{"formula": "Pd₃CuZn", "sg": "Cmcm", "case": "(001) facet, 4.0 Å thick", "xc": "hybrid DFT (HSE06)", "work function [eV]": 4.97}
{"formula": "Zr₅Ru₄Ni", "sg": "P4/mmm", "case": "(101) facet, 9.5 Å thick", "xc": "hybrid DFT (HSE06)", "work function [eV]": 3.57}
{"formula": "Ru2NiCu", "sg": "P4/mmm", "case": "(110) surface, 3.6 Å film", "xc": "DFT (r2SCAN)", "work function [eV]": 4.76}
{"formula": "Eu3Bi2S4F4", "sg": "I4/mmm", "case": "sheet, 1 layer", "xc": "HSE06+D3(BJ)", "work function [eV]": 3.29}
{"formula": "Ti₄NbCo₅", "sg": "P4/mmm", "case": "(101) facet, 11.4 Å thick", "xc": "DFT (r2SCAN)", "remark": "doubtful", "work function [eV]": 3.97}
{"formula": "Ru₂NiAl₂", "sg": "I4mm", "case": "(110) facet, 6.2 Å thick", "xc": "HSE12", "work function [eV]": 4.94}
{"formula": "MgTaRh₂", "sg": "P4/mmm", "case": "(110) facet, 6.4 Å thick", "xc": "DFT (r2SCAN)", "work function [eV]": 4.48}
{"formula": "Rh₃Ga", "sg": "I4/mmm", "case": "(100) facet, 3.8 Å thick", "xc": "DFT (r2SCAN)", "work function [eV]": 4.90}
{"formula": "Ta₃VW₂", "sg": "P4/mmm", "case": "(110) facet, 6.8 Å thick", "xc": "DFT-PBEsol", "work function [eV]": 4.87}
{"formula": "Mo2CoNiSi2", "sg": "R3m", "case": "(11-20) surface, 3.9 Å film", "xc": "hybrid DFT (HSE06)", "work function [eV]": 4.66}
{"formula": "ordered ScSe₀.₈S₀.₂", "sg": "I4/m", "case": "(110) facet, 12.0 Å thick", "xc": "WC", "work function [eV]": 2.92}
{"formula": "Cu2Al", "sg": "I41/amd", "case": "(001) surface, 16.7 Å film", "xc": "HISS", "work function [eV]": 4.54}